1. Al1 Cr4 Ni1 Te8 (space group F-43m): r2SCAN density 6.05 g/cm3, decomposition energy ΔEd (compound minus competing phases) 40 meV/atom, atomization energy per atom 3.30 eV atom⁻¹, density of states at the Fermi level 0.50 per eV per atom
2. B1 Be1 Ni3 (space group Im-3): r2SCAN V/N 9.8 Å³ per atom